When the Cr-Ru-Zn compound CrRuZn2 [P4mm] is calculated with DFT-r2SCAN (remark: metallic, and in good metals electrons carry most of the heat), the B/G is 2.06, the longitudinal sound velocity v_L is 5.27 km s⁻¹, the transverse sound velocity is 2.86 km s⁻¹, the mean sound speed is 3.20 km s⁻¹, the characteristic Debye temperature Θ is 400 K and the theoretical minimum κ_L is 1.1 W/(m K). We ran DFT-r2SCAN on the Sr-Rh-Sn compound SrRhSn3 [I4mm] and found that its average Bader volume per Sr atom is 20.4 Å3, its average Bader volume per Rh atom is 24.6 Å3 and its average Bader volume per Sn atom is 27.8 Å3.